Task: estimate the MS1 result for neutral Cuᵢ in trigonal VCl₃ [P3̄1m, #162] (24-atom supercell, V-rich conditions) (remark: doubtful: it includes the strain energy of another functional's geometry).
Answer: defect formation enthalpy ΔHf 1.04 eV

Q: What does PET-OMAD-S (machine-learned potential) give for neutral N_Ga in cubic Sc₃GaN [Pm3̄m, #221] (35 atoms per supercell, pure elements as reference)?
A: The defect formation enthalpy ΔHf is 1.21 eV.

Task: estimate the hybrid DFT (HSE06) result for a neutral B interstitial in Sc2ZrPd3 [P4/mmm] (24-atom cell, from the pure elements) (remark: doubtful: it includes the strain energy of another functional's geometry).
Answer: defect formation enthalpy ΔHf -0.72 eV

Q: What does r²SCAN+D3(BJ)+SOC give for neutral V_Hf (site 1 of 2) in trigonal ordered Hf₀.₈Ti₀.₂S₂ [P3̄m1, #164] (45 atoms per supercell, pure elements as reference) (remark: doubtful: it includes the strain energy of another functional's geometry)?
A: The defect formation enthalpy ΔHf is 7.99 eV.